First-principles data

formula & space group & theory & remark & net spin moment [μ_B/atom] \\
\hline
Sc2N & R-3m & r2SCAN & - & 0.00 \\
SmTa$_{26}$BC$_{26}$ & P$\bar{3}$m1 & r2SCAN & 4f moments left out & 0.00 \\
RbAuCl4 & C2/c & r2SCAN+rVV10 & - & 0.00 \\
Sc$_{3}$Bi$_{2}$N$_{2}$ & R$\bar{3}$m & r2SCAN & - & 0.00 \\
In$_{3}$GaSnSe$_{3}$S & Pa$\bar{3}$ & r2SCAN+rVV10 & - & 0.00 \\
Al$_{2}$S$_{3}$ & R$\bar{3}$c & HSE06 & - & 0.00 \\
CrMn$_{4}$Si$_{2}$ & Ibam & r2SCAN & - & 0.26 \\
Co$_{18}$Au$_{20}$Ge$_{3}$ & P$\bar{3}$ & r2SCAN & the magnetic order is undecided & 0.79 \\
AlSCl & P$\bar{3}$m1 & optB86b-vdW & - & 0.00 \\
GaWN$_{3}$ & Cmme & r2SCAN & - & 0.00 \\
Ca$_{4}$PrTb$_{3}$Al$_{4}$Te$_{16}$ & P1 & r2SCAN+rVV10 & 4f moments left out & 0.00 \\
Zr3O & P321 & PBEsol & - & 0.00 \\
Th$_{4}$C$_{3}$N & R$\bar{3}$m & r2SCAN & - & 0.00 \\
AcNiC2 & Cc & r2SCAN & - & 0.00 \\
TiTeO5 & P21/c & r2SCAN & - & 0.00 \\
Sr3MgZrO6 & R-3c & r2SCAN & - & 0.00 \\
PdRhTe$_{4}$ & P2$_{1}$/c & r2SCAN+rVV10 & - & 0.00 \\
Ca$_{4}$GeTe$_{2}$ & I$\bar{4}$2d & r2SCAN+rVV10 & - & 0.00 \\
orthorhombic perovskite ScAlO$_{3}$ & - & PBE0 & - & 0.00 \\
NaLa7Ru3Rh4Si5 & Imm2 & r2SCAN & - & 0.00 \\
BaSrSiO$_{4}$ & P3 & r2SCAN & - & 0.00 \\
W$_{5}$B$_{2}$C$_{3}$ & P$\bar{6}$m2 & r2SCAN & - & 0.00 \\
Ac3BiS3 & P213 & r2SCAN+rVV10 & - & 0.00 \\
LiHg$_{2}$GaSe$_{4}$ & Pna2$_{1}$ & r2SCAN & - & 0.00 \\